First-principles data

| formula | method | energy relative to the Pca21 phase [meV/atom] |
|---|---|---|
| monoclinic HfO2 | PET-OMat-S (machine-learned potential) | -28.53 |